DFT results

formula & space group & method & result \\
\hline
NaAg2AlCl6 & R3, No. 146 & DFT (PBEsol) & hole mass (harmonic mean over directions) 2.924 m_e; shear modulus (Hill average) 9.86 GPa; Young's modulus (Hill average) 27.00 GPa; elastic constant C11 55.74 GPa; elastic constant C12 35.07 GPa \\
Ba2ZnO2ClBr & I4mm, No. 107 & r2SCAN+D3(BJ)-ATM & hole mass (harmonic mean over directions) 0.761 m_e \\